Calculated properties

1. AlCoSi [F4̄3m]: PBEsol+DMFT largest persistent d-electron local moment in the paramagnet 0.096 Bohr magnetons, largest instantaneous d-electron local moment 1.289 Bohr magnetons
2. In₂ScLu₅O [I4mm]: MACE-MPA-0 (machine-learned potential) bulk modulus 61 GPa
3. Rh₇Ru₅ [P2/m], point defect Au_Rh (next to 5 Rh and 7 Ru), 1 in 14: PET-OMat-S (machine-learned potential) substitution energy E_sub 0.90 eV
4. Pd₆YCa [P6̄m2], point defect V_Pd× (site 1 of 2), 24-atom cell, from the pure elements: rVV10 (remark: doubtful: it includes the strain energy of another functional's geometry) ΔE_f 1.02 eV
5. GeSiC₃ [Cm], point defect V_Ge× (site 2 of 2), 50-atom cell: TM electronic density of states near the Fermi level (within about 0.4 eV) 0.125 states/eV per atom
6. Ti₄La₃O₁₂ [Amm2], point defect V_O× (site 4 of 5), 38-atom cell: HSE06 electronic density of states near the Fermi level (within about 0.4 eV) 0.230 states/eV per atom
7. Li₂H₆S₃O [Cm]: SG4 (remark: doubtful) hole effective mass m_h* harmonically averaged over directions 2.111 mₑ
8. TiZr₂HfN₄ [P6̄m2]: PBEsol bulk modulus 270 GPa